formula & symmetry & case & method & remark & result \\
\hline
amorphous Al2SiO5 & - & one triplet O2 molecule, at one cell's lowest site, centred 2.53 Å from the nearest atom of the undisturbed glass, closest contact O to O 2.70 Å & rev-vdW-DF2 on r²SCAN+rVV10 geometries & not checked against measurements; a learned potential made the glass; the search can miss sites where the gas takes an electron or reacts & ΔE$_{sol}$ (free gas → dissolved state, negative if exothermic) 0.04 eV \\
an isolated pair of neutral Kr and Cs atoms & - & lowest electronic state found, classical scattering by the repulsive part of the potential, by centre-of-mass energy & scalar-relativistic LDA & not checked against measurements & momentum-transfer cross section at 100 eV 6.00 Å²; momentum-transfer cross section at 300 eV 3.53 Å²; momentum-transfer cross section at 1000 eV 1.86 Å²; momentum-transfer cross section at 3000 eV 0.975 Å² \\
gas-phase reaction CrO2Cl2 → CrO2Cl + Cl & - & - & ωB97M-V//PBE0-D3(BJ) & - & bond-breaking enthalpy at 298 K 266.9 kJ mol⁻¹; reaction Gibbs free energy at 298 K and 1 bar 222 kJ mol⁻¹; reaction Gibbs free energy at 500 K and 1 bar 193 kJ mol⁻¹; reaction Gibbs free energy at 700 K and 1 bar 164 kJ mol⁻¹ \\
In-Ga-Zn oxide (amorphous, 2:3:1 metal atomic ratio) & - & O vacancy (charge +1; the missing O was bonded to 2 In and 1 Ga; nearest metals In at 1.7 Å, Ga at 1.8 Å, In at 2.5 Å, Ga at 2.9 Å and Zn at 3.0 Å) & HSE06 on r²SCAN geometries & not checked against measurements; a learned potential made the glass; this form is never the stable one in HSE06 & standard deviation σ of the entire In, Ga and H hyperfine pattern in ESR 236.0 mT; rms width of the whole ESR spectrum from In, Ga and H hyperfine coupling with the dominant nucleus omitted 28.6 mT; normalized participation ratio of the spin density (~170-atom cell) 0.047 \\
gaseous ZrFCl & - & name: chlorofluorozirconium & binary-encounter-Bethe (BEB) theory on Hartree-Fock orbitals with an ωB97M-V threshold & not checked against measurements; its ionization threshold is unsure; Hartree-Fock's electronic state may differ from DFT's & maximum total electron-impact ionization cross section 8.66 Å²; electron energy at the ionization cross section maximum 73 eV \\
SrTiO$_3$ (perovskite, 4 f.u.) with 1 Mg-for-Ti and 2 Nb-for-Ti substitutions & - & stress-free P1 cell, most stable ordering found, pseudocubic frame with a ≤ b ≤ c & DFT-LDA & the same calculation in PBEsol on the r2SCAN+rVV10 structure missed its lab check & ion-clamped dielectric constant in the a direction 5.18; high-frequency dielectric constant along b 5.21; optical permittivity ε$_∞$ along c 5.25 \\
silicon (100) surface in the 2×1 reconstruction with one hydrogen atom bonded to each dimer atom & - & F atom (in F2Si; bonded to Si; one of 2 alike) of reacted SiF2 (inserted into a surface Si-Si bond), θ = 0.85 nm⁻² & HSE06 ΔSCF on r²SCAN+rVV10 geometries & not checked against measurements; other products may be lower & F 1s BE shift (reference: F attached to Si in SiF$_2$ vapor) -2.44 eV \\
zinc-blende SiGe & F-43m & Hg on Si's site, an ordered alloy, net spin 1 μB at charge -1 and 0 μB at charge -2 & HISS + one-dimensional multiphonon theory with HSE06 coupling & from an extrapolated curve; other routes probably dominate; such values missed their lab check badly, and real capture can be far faster & σ$_p$(T = 300 K) for direct multiphonon capture of a hole at a defect of charge -2 8e-23 cm² \\
the aqueous equilibrium [VOF2(OH)(H2O)2] ⇌ [VO2F2]⁻ + 2 H2O + H⁺ & - & - & r²SCAN-D4/SMD//B3LYP-D4 with 12 explicit outer waters & the same calculation in ωB97M-V/SMD missed its lab check; the method's mean absolute error on like measurements is 2.6 log units; a species may have a lower form & ionisation constant pKa at 25 °C 0.1 \\
beta-Ga$_2$O$_3$ & C2/m, No. 12 & H–F defect pair (H$_{\mathrm{i}}$–F$_{\mathrm{O}}$), ground-state structure at each charge state q & hybrid DFT (HSE06) & not checked against measurements & minimum principal component of the elastic dipole tensor for q = 0 (positive = expansive) 3.2 eV; P$_2$ (q = 0), elastic dipole tensor eigenvalue with P$_1$ ≤ P$_2$ ≤ P$_3$ (positive for expansion) 8.0 eV; elastic dipole tensor, max. principal value (q = 0, > 0 for expansion) 12.9 eV \\
monoclinic P21/c phase of Hf$_{0.5}$Zr$_{0.5}$O$_2$ with 1.56% uncompensated vacancies on the O sublattice & - & coherent with the (001) plane of the polar phase at -2% biaxial strain, in its own most stable orientation, one SQS supercell (Hf$_{16}$Zr$_{16}$O$_{63}$) & r²SCAN+rVV10 & not checked against measurements & calculated bandgap energy (counting any defect levels) 1.74 eV \\
regular Al-O bond near the interface of Al2O3 on Ga-terminated GaAs(001) & - & 1.2 Å into the amorphous Al2O3 from interface 1, the upper cation-terminated (001) face of GaAs against Al2O3, total charge 0, reaction: Al-O + H2 → Al-H + H-O & hybrid DFT (HSE06) & one path at one site in one model; not checked against measurements & energy barrier from the initial state to the transition state 0.67 eV; reverse activation energy 0.23 eV; reaction energy (negative = exothermic) 0.44 eV \\
the aqueous cleavage of the Si-O bond of Si(OH)F2-OSiH3 (a cluster model of SiO2) by F⁻ & - & 6 further explicit waters, etchant at 1 mol/L, associative path & ωB97M-V/SMD//B3LYP-D4 & this method missed its lab check & G(reactant complex) − G(separated reactants) at 25 °C 6.6 kJ mol⁻¹; G$_{rel}$ of the 1st intermediate (adduct, T = 25 °C, referenced to separated reactants) -18.2 kJ mol⁻¹; ΔG(separated reactants → transition state 2) for forming the Si–O bond at 25 °C 6.3 kJ mol⁻¹; ΔG of the second intermediate vs. separated reactants (adduct, 25 °C) -4.7 kJ mol⁻¹; Gibbs energy of the third reaction intermediate (adduct) minus the summed Gibbs energies of the individual reactants at 25 °C 33.4 kJ mol⁻¹; ΔG for forming the fourth intermediate, an adduct, from the isolated reactants at 25 °C 14.4 kJ mol⁻¹ \\
Ti–O bond cleavage in Ti(OH)$_3$-OTi(OH)$_3$ (TiO$_2$ cluster model) by two HF molecules in aqueous solution & - & with 3 extra waters treated explicitly, 1 mol L⁻¹ preassembled etchant, metal first coordinates the incoming group & ωB97M-V/SMD//B3LYP-D4 & this method missed its lab check; includes the metal's uptake of water; the metal may hold too few waters; forms with a further bridge, which can be much lower, were left out & G(reactant complex) − G(separated reactants) at 25 °C 0.5 kJ mol⁻¹; relative Gibbs energy of TS1 (Ti-F formation, 25 °C, separated reactants taken as zero) 20.9 kJ mol⁻¹; ΔG for forming the first intermediate, with the bond unbroken and a new non-water ligand on the metal, from the separate reactants at 25 °C 13.2 kJ mol⁻¹; relative Gibbs energy of TS2 (2 H transfers, 25 °C, separated reactants = 0) 15.3 kJ mol⁻¹; Gibbs free energy of the second intermediate (bond intact, new non-water ligand on the metal) relative to the separated reactants at 25 °C -26.7 kJ mol⁻¹; Gibbs energy ΔG at 25 °C of the third TS referenced to the separated reactants (Ti–F bond formation accompanied by 2 hydrogen transfers) -2.1 kJ mol⁻¹ \\
α-Si$_3$N$_4$ & - & O at an interstitial site & DFT (r2SCAN) & the spin is unsure; a lower state may be missing & number of unpaired electrons in the +1 charge state 1; number of unpaired electrons in the 0 charge state 0.0; number of unpaired electrons in the -2 charge state 0.0; O local moment for q = +1 (PAW sphere) 0.56 μB \\
gaseous Ga(vinyl)2 & - & name: divinylgallium & B2GP-PLYP-D3(BJ)//ωB97X-D3(BJ) & not checked against measurements & ionization energy without geometry relaxation 7.13 eV; IE_ad 5.98 eV; E(neutral) − E(anion) with both at the neutral equilibrium geometry 0.70 eV; AEA 1.23 eV; anion VDE 1.63 eV \\
reaction Ni(CH2CHCH2)(Cp)* → Ni(CH2CHCH)(Cp)* + H* on Al/Ni-terminated NiAl(110) & - & - & optB88-vdW//rev-vdW-DF2 & this method puts whole depositions too far uphill & reaction energy E$_{rxn}$, non-interacting separate adsorbates -0.70 eV \\
α-quartz SiO$_2$ & - & Zr–C defect pair (Zr$_{\mathrm{Si}}$–C$_{\mathrm{O}}$), charge +2, atom: O with 1 C at 1.27 Å and 1 Si at 1.73 Å, 1.3 Å from the defect & DFT (r2SCAN) & - & ground-state q$_{Bader}$(O) -1.29 e; Bader charge difference Δq of O (defective minus pristine crystal) 0.33 e \\
2H-MoSe$_2$ (space group P63/mmc) doped with 2.0×10²¹ cm⁻³ vanadium occupying 12.5% of the molybdenum sites & - & layered bulk crystal, periodic neutral dopants, pristine r2SCAN+rVV10 cell, no SOC & LAK on r²SCAN+rVV10 geometries & the same calculation in HSE06 missed its lab check; the sampled k-points may miss some valleys & optical effective mass of the valence-band holes 1.09 m0; intraband plasma frequency 1.60 eV \\
an isolated pair of neutral C and V atoms & - & lowest electronic state found, head-on collision, by centre-of-mass energy & scalar-relativistic r²SCAN & not checked against measurements; r2SCAN's free V atom has a configuration that isn't the lowest in CCSD(T) & apsis of the collision at 1 eV 1.214 angstrom; apsis of the collision at 3 eV 1.164 angstrom; apsis of the collision at 10 eV 1.053 angstrom; apsis of the collision at 30 eV 0.900 angstrom; apsis of the collision at 100 eV 0.704 angstrom; apsis of the collision at 300 eV 0.522 angstrom \\
CoSi$_2$ & Fm$\bar{3}$m, No. 225 & suspended (111)-oriented film, 0.61 nm in thickness,, slab of 6 atomic layers cleaved to leave Si 0.77 Å above the underlying Co plane on each face, upper face carrying an ordered array of 8.2 Cl adatoms per nm² & DFT (r2SCAN) & - & Cl height above the topmost atom of the film 1.78 angstrom; smallest Cl adatom–Si nearest-neighbour separation 2.14 angstrom; smallest Cl adatom–Co nearest-neighbour separation 2.44 angstrom \\
gas-phase dissociation BCl(OtBu) → B(OtBu) + Cl & - & - & ωB97M-V//ωB97X-D3(BJ) & not checked against measurements & BDE(0 K) 3.00 eV \\
clean Ru(0001) & - & tetrakis(tert-butoxo)hafnium adsorbed on a full inhibitor layer of ethanol (bound by EtOH → C2H5O* + ½ H2; 5.7 per nm²), less one molecule per cell,, 1.57 nm² slab cell, gas phase at 10 Pa & transition-state theory on optB88-vdW//r²SCAN+rVV10 & not checked against measurements; with estimated vibrations & base-10 logarithm of the equilibrium fractional coverage of the intact adsorbate at 250 °C, without reactions -6.6 \\
Ir_3 cluster on the clean α-MoO$_3$(010) surface & - & lowest-energy structure lying parallel to the surface & r²SCAN+rVV10 & - & minimum Ir–Ir distance within the cluster 2.48 angstrom; closest contact with a surface O atom 1.91 angstrom; sum of the Bader charges of the cluster atoms 1.39 e; net spin magnetization of the cluster by Hirshfeld partitioning 0.9 μB; metal–support adhesion energy of the whole cluster, with the free cluster held in its adsorbed shape (positive if bound) 7.59 eV \\
organosilicate glass (SiCOH) with one methyl group to each Si (modelled as Si22C22O33H66) & - & reaction Si-CH3 + HCl → Si-Cl + CH4 of one molecule with one Si-CH3 bond, at one 1.84 Å bond picked as typical, with the attacked Si bonded to 3 O and 1 C, and the leaving C to 3 H and 1 Si at angles of 109°, 112° and 112° to the bond, before the molecule comes & r²SCAN+rVV10 & the glass is a bond-switching model & net atomic charge on the attacked Si (Bader) 3.15 e; net Bader charge on the departing C -0.77 e \\
gas-phase reaction Y(NMe2)3 → Y(NMe2)2 + NMe2 & - & - & PBE0-D3(BJ) & not checked against measurements & bond-breaking enthalpy at 298 K 326.7 kJ mol⁻¹; entropy of reaction at 298 K and 1 bar 185 J/(mol K) \\
ZrN & Fm$\bar{3}$m, No. 225 & H hopping between interstitial positions & PBEsol on rescaled r²SCAN geometries & not checked against measurements & classical energy barrier to three-dimensional migration (no ZPE) 1.16 eV; 3D diffusion barrier with r2SCAN zero-point correction 1.18 eV \\
SnPtLu & P$\bar{6}$2m, No. 189 & at the r2SCAN equilibrium geometry & HSE06 + Boltzmann transport with a constant mean free path & the same calculation in r2SCAN missed its lab check; so anisotropic that a polycrystal's value can lie far from the mean & ordinary low-field Hall coefficient R$_H$ for B ∥ a at 295 K (negative for electrons) 3.62 ×10⁻¹⁰ m³/C; low-field ordinary Hall coeff. (295 K, B ∥ c, n-type negative) 29.9 ×10⁻¹⁰ m³/C; orientationally averaged weak-field ordinary Hall coefficient at 295 K 12.4 ×10⁻¹⁰ m³/C \\
Sc-doped wurtzite AlN (33.3% of cations replaced), dopants in full columns along [0001] & - & no applied stress, Al$_{32}$Sc$_{16}$N$_{48}$ supercell, polarization reversed uniformly by way of the layered hexagonal phase & DFT-LDA & - & switched charge density along c divided by two (P$_s$) 109.7 μC/cm2 \\
oxygen dangling bond (two hafnium neighbors) with added hydrogen close to the interface of amorphous HfO$_2$ on single-layer WSe$_2$ & - & depth in a-HfO$_2$ = 1.2 Å, relative to interface 2 & HISS & one site in one model; a lower structure may be missing; not checked against measurements & H binding energy at fixed charge state q = 0 (free-atom reference, positive = bound) 5.34 eV; binding energy (positive if bound) relative to a free H atom (Fermi level at the VBM of monolayer WSe2) 4.70 eV; binding energy (positive if bound) relative to a free H atom (Fermi level at mid-gap of monolayer WSe2) 3.79 eV; binding energy (positive if bound) relative to a free H atom (Fermi level at the CBM of monolayer WSe2) 2.89 eV \\
In-Ga-Zn oxide (amorphous, 3:1:1 metal atomic ratio) & - & O atom (bonded to 3 In and 1 Ga at 1.88 to 2.33 Å), quenched structure 1, no defects & r²SCAN with semicore states & such values missed their lab check; a learned potential made the glass & ¹⁷O C_Q 3.35 MHz \\
gaseous ZrMe2⁺ & - & cation of: dimethylzirconium & ωB97M-V//ωB97X-D3(BJ) & - & spin multiplicity of the lowest electronic state 2 \\